crystal & space group & functional & calculated band gap [eV] \\
\hline
Pd8Ag3 & C2/m & r2SCAN meta-GGA & 0.00 \\
C$_4$Cl$_3$CoO$_4$Pb & R3 & DFT-LDA & 1.96 \\